Simulation summary

crystal, space group, system, functional, result
AlB2, "P6/mmm, No. 191", "cobalt at the aluminum position (CoAl), 1 in 18", DFT-LDA, spin polarisation of the electronic states near the Fermi level -9.98 %; maximum spin magnetic moment on a single atom 1.018 Bohr magnetons
HfPt2Cu, "I4/mmm, No. 139", "(100) surface plane, 7.9 Å film", r2SCAN meta-GGA, average DOS within approximately ±0.2 eV of the Fermi level 0.803 states/eV per atom